Simulation summary

formula & space group & theory & remark & result \\
\hline
In2GaAsSb2 & P3m1 & DFT (PBE) & - & lowest optical phonon frequency at Γ (imaginary shown as negative) 33.23 cm^-1 \\
CuCoAl2 & P4/mmm & SevenNet-l3i5 (machine-learned potential) & doubtful: it relaxed to a cell whose proportions differ from the given one's by over 8%; without LO-TO splitting & highest optical phonon frequency at Γ 320 cm^-1 \\